Compound & Symmetry & Case & Theory & Theoretical band gap [eV] & measured \\
\hline
Nb2W3Mo4 & P-3m1 & -1% biaxial strain in the (0001) plane & HISS & 0.00 & - \\
ScPtLi2 & P4/mmm & at 10 GPa & r2SCAN & 0.00 & - \\
Ca2ScO3 & Immm & - & rSCAN & 0.00 & - \\
BaSrB2S5 & P1 & - & LDA & 2.42 & - \\
In2Sb2SeSTe4 & P2/m & - & LDA (VWN) & 0.00 & - \\
Ga3BiSeTe5 & Cm & at the lattice parameters of BiSb3SeTe5 & rVV10 & 0.00 & - \\
InAl2BN4 & P-42m & +3.6% [001] uniaxial strain, lateral dimensions fixed & BLYP & 2.18 & - \\
Si9C & R3m & - & HSE06 & 0.00 & - \\
AlSCl & P3m1 & +1.5% uniaxial strain parallel to [1-100] & PBEsol & 3.48 & - \\
wurtzite magnesium telluride & - & -2% uniaxial strain parallel to [11-20] & PBEsol & 2.34 & unstrained MgTe (β, wurtzite, P63mc): band gap 3.49 eV (direct) \\
Cs3H2F & P-3m1 & - & WC & 2.70 & - \\
Ca3SeC3 & P-6m2 & -2.25% uniaxial strain along [0001] & B3LYP & 2.46 & - \\
HfTi2Hg3 & P4/mmm & - & vdW-DF3-opt2 & 0.00 & - \\
ordered Sn0.25Ge0.75 & P3m1 & - & HSEsol & 0.00 & - \\
Ag2AlBTe4 & I-4 & - & HSE06 & 2.14 & - \\
Ga3AlB3N7 & R3m & P = 12 GPa & TASK & 3.78 & - \\